First-principles data

r2SCAN+rVV10 gives the reaction Si-N + HF → Si-F + H-N of one molecule with one Si-N bond in Si3N4 (amorphous) (post-reaction configuration for one typical 1.74 Å bond, original first shell of the attacked Si: 4 N, of the leaving N: 3 Si at 93° and 145° to the bond) (remark: a learned potential made the glass; the molecule splits at another bond first; the attacked bond doesn't fully break) a distance of the departing nitrogen atom from the attacked silicon atom of 1.87 angstrom, a distance between the attacked Si and the F of the molecule of 1.76 angstrom, an internuclear distance r from the transferred H to the F of the attacking molecule of 2.66 angstrom and a distance between the leaving-group nitrogen and the transferring hydrogen of 1.04 angstrom.

r2SCAN+rVV10 predicts that the reaction Si-N + HF → Si-F + H-N of one molecule with one Si-N bond in hydrogenated amorphous silicon carbonitride (SiCN:H) with 21% H (modelled as Si46N32C26H28) (at one 1.73 Å bond picked as typical, with the attacked Si bonded to 2 N and 2 C, and the leaving N to 3 Si at angles of 121° and 122° to the bond, at the transition state) (remark: the glass is a bond-switching model; the highest of 2 saddles; the attacked bond doesn't fully break) has a distance of the departing nitrogen atom from the attacked silicon atom of 1.83 angstrom, a distance between the attacked Si and the F of the molecule of 2.22 angstrom, an internuclear distance r from the transferred H to the F of the attacking molecule of 1.83 angstrom and a distance between the leaving-group nitrogen and the transferring hydrogen of 1.04 angstrom.

r2SCAN+rVV10 predicts that the reaction Si-N + HF → Si-F + H-N of one molecule with one Si-N bond in Si2N2O (amorphous) (at one 1.75 Å bond picked as typical, with the attacked Si bonded to 1 O and 3 N, and the leaving N to 3 Si at angles of 87° and 134° to the bond, with the molecule beside it, before it reacts) (remark: a learned potential made the glass) has a distance of the departing nitrogen atom from the attacked silicon atom of 1.75 angstrom, a distance between the attacked Si and the F of the molecule of 4.37 angstrom, an internuclear distance r from the transferred H to the F of the attacking molecule of 0.96 angstrom and a distance between the leaving-group nitrogen and the transferring hydrogen of 5.55 angstrom.

r2SCAN+rVV10 predicts that the reaction Si-N + HCl → Si-Cl + H-N of one molecule with one Si-N bond in amorphous SiOCN containing 11 atomic percent hydrogen (modeled as Si40O40N18C10H14) (at one 1.75 Å bond picked for a low product, with the attacked Si bonded to 2 O and 2 N, and the leaving N to 3 Si at angles of 125° and 126° to the bond, with the molecule beside it, before it reacts) (remark: the glass is a bond-switching model) has a distance of the departing nitrogen atom from the attacked silicon atom of 1.75 angstrom, a distance between the attacked Si and the Cl of the molecule of 3.84 angstrom, an internuclear distance r from the transferred H to the Cl of the attacking molecule of 1.29 angstrom and a distance between the leaving-group nitrogen and the transferring hydrogen of 4.59 angstrom.